## Mo<sub>2</sub>WHfN<sub>4</sub> in #10
PET-OMat-S (machine-learned potential) results
mean atomic volume: 10.5 Å^3/atom

## V<sub>3</sub>CrCdO<sub>10</sub> in #12
PBE+U results
formation energy from the elements: -2.21 eV atom⁻¹

## Al<sub>6</sub>NbTi in #12
DFT-LDA results
shortest Ti–X distance (X in the first shell): 2.662 Å
longest Ti–neighbour distance in the first coordination sphere: 2.860 Å

## SnGe in #194
DFT-LDA results
electronic density of states near the Fermi level (within about 0.2 eV): 0.532 states/eV per atom
⟨v<sub>F</sub>⟩: 9.816 10⁵ m/s

## CsGeI3 in R3m
DFT (PBE) results
direction-averaged hole mass m<sub>h</sub> (harmonic mean): 0.180 m0

## YNi5 in P6/mmm
DFT (PBE) results
electronic density of states near the Fermi level (within about 0.2 eV): 0.993 states/eV per atom
spin polarization around the Fermi energy: -33.36 %
highest spin magnetic moment among all atomic sites: 0.389 μ_B

## PdCo<sub>2</sub> in #71, -1.5% isotropic strain within the (001) plane
DFT (PBE) results
magnetic moment per atom: 1.27 Bohr magnetons per atom

## Al<sub>3</sub>In<sub>2</sub>As<sub>5</sub> in #160
PET-OMAD-S+D3(BJ) (machine-learned potential) results
mean atomic volume: 24.2 Å^3/atom